Calculated properties

DFT-r2SCAN predicts that a substitutional nitrogen impurity at the carbon site (site 4 of 5) in SiC (carborundum) (P3m1, trigonal) (1 in 20) (remark: doubtful) has a net spin magnetisation per cell of 0.126 μB and a largest local magnetic moment (spin contribution) of 0.006 μB. mBJ gives a substitutional zinc impurity at the gallium site in Al3GaO6 (R3, rhombohedral) (1 in 4) a net spin magnetisation per cell of 1 μB and a largest local magnetic moment (spin contribution) of 0.131 μB. DFT-PBE gives a neutral Ge vacancy (site 1 of 2) in SnGe2SiO8 (Cmm2) (24-atom cell) (remark: doubtful: the moment doesn't fit the electron count, so bands are partly filled on this k-mesh) a net spin magnetisation per cell of 2.217 μB and a largest local magnetic moment (spin contribution) of 0.570 μB. DFT-PBEsol predicts that a neutral vacant fluorine site (site 1 of 4) in β-aluminium trifluoride (24-atom cell) has a net spin magnetisation per cell of 1 μB and a largest local magnetic moment (spin contribution) of 0.098 μB. DFT (LDA) gives a neutral N interstitial in wurtzite AlN (P63mc) (48-atom cell) a net spin magnetisation per cell of 1 μB and a largest local magnetic moment (spin contribution) of 0.598 μB. DFT-PBEsol predicts that a neutral vacant gallium site in GaScN2 (P3m1, trigonal) (36-atom cell) (remark: doubtful) has a net spin magnetisation per cell of 0.264 μB and a largest local magnetic moment (spin contribution) of 0.262 μB. WC predicts that a substitutional zirconium impurity at the strontium site in PbSrBa2O (P4/mmm, tetragonal) (under +3.6% of biaxial strain in the (001) plane, 25% Zr) (remark: doubtful: the moment doesn't fit the electron count, so bands are partly filled on this k-mesh) has a net spin magnetisation per cell of 0.667 μB and a largest local magnetic moment (spin contribution) of 0.404 μB. PBE+D3(BJ) predicts that a substitutional bismuth impurity at the germanium site in GeSi2O6 (C2, monoclinic) (1 in 4) has a net spin magnetisation per cell of 1 μB and a largest local magnetic moment (spin contribution) of 0.266 μB. DFT-HSE06 predicts that a substitutional lithium impurity at the cadmium site (next to 1 S and 3 Se) in Zn2Cd2S3Se (P3m1, trigonal) (1 in 8) (remark: doubtful) has a net spin magnetisation per cell of 0.000 μB and a largest local magnetic moment (spin contribution) of 0.000 μB. DFT-r2SCAN predicts that a neutral In vacancy in Cu2InAlO4 (C2/m) (under -0.5% of biaxial strain in the (001) plane (on the ordered crystal's own axes), 32-atom cell) has a net spin magnetisation per cell of 3 μB and a largest local magnetic moment (spin contribution) of 0.285 μB. DFT-r2SCAN gives Ga substituting for Zn in ZnAl2O4 spinel (Fd-3m) (25% Ga) (remark: doubtful) a net spin magnetisation per cell of 0.375 μB and a largest local magnetic moment (spin contribution) of 0.126 μB. DFT-PBEsol gives neutral hydrogen at an interstitial site in ZrHf3O8 (I-42m, tetragonal) (24-atom cell) (remark: doubtful) a net spin magnetisation per cell of 0.219 μB and a largest local magnetic moment (spin contribution) of 0.020 μB. DFT-PBEsol predicts that a neutral vacant nitrogen site (site 1 of 4) in Al3GaN4 (Pm, monoclinic) (32-atom cell) has a net spin magnetisation per cell of 0.999 μB and a largest local magnetic moment (spin contribution) of 0.175 μB. rev-vdW-DF2 predicts that neutral tungsten on the selenium site (site 1 of 3) in MoW3Se6Te2 (P-6m2, hexagonal) (36-atom cell) (remark: doubtful: the moment doesn't fit the electron count, so bands are partly filled on this k-mesh) has a net spin magnetisation per cell of 0.875 μB and a largest local magnetic moment (spin contribution) of 0.405 μB. optB88-vdW gives a substitutional nitrogen impurity at the oxygen site (site 3 of 3) in SbPO5 (C2/c, monoclinic) (1 in 20) a net spin magnetisation per cell of 1 μB and a largest local magnetic moment (spin contribution) of 0.779 μB. PW91 predicts that a substitutional selenium impurity at the chlorine site in rock-salt caesium chloride (1 in 16) has a net spin magnetisation per cell of 1 μB and a largest local magnetic moment (spin contribution) of 0.488 μB. DFT-PBEsol gives a neutral Fe vacancy in NbFeB (P31m) (27-atom cell) (remark: doubtful) a net spin magnetisation per cell of 2.474 μB. rSCAN gives neutral hydrogen at an interstitial site in SiGe (P2_1, monoclinic) (32-atom cell) (remark: doubtful) a net spin magnetisation per cell of 0.125 μB and a largest local magnetic moment (spin contribution) of 0.026 μB. DFT-PBE gives a substitutional nitrogen impurity at the oxygen site in WO3 (tungstia) (Pm-3m, cubic) (4.17% N) a net spin magnetisation per cell of 1 μB and a largest local magnetic moment (spin contribution) of 0.435 μB. LDA+U gives a substitutional titanium impurity at the niobium site in trigonal lithium metaniobate (1 in 8) a net spin magnetisation per cell of 0.998 μB and a largest local magnetic moment (spin contribution) of 0.136 μB. DFT-PBEsol gives a substitutional zinc impurity at the nickel site in calcite-type nickelous carbonate (1 in 8) a net spin magnetisation per cell of 2.001 μB and a largest local magnetic moment (spin contribution) of 1.529 μB. r2SCAN+rVV10 gives a substitutional indium impurity at the tin site (site 2 of 2) in Sn2ZrSSe5 (P3m1, trigonal) (1 in 8) (remark: doubtful) a net spin magnetisation per cell of 0.311 μB and a largest local magnetic moment (spin contribution) of 0.035 μB. r2SCAN+rVV10 predicts that a neutral Cr-on-V antisite in CrVS4 (P-6m2) (24-atom cell) (remark: doubtful) has a net spin magnetisation per cell of 2.653 μB. PBE+rVV10L gives a substitutional carbon impurity at the nitrogen site (next to 3 Cr and 3 W) in CrMoW2N4 (Cm, monoclinic) (1 in 12) (remark: doubtful) a net spin magnetisation per cell of 2.799 μB.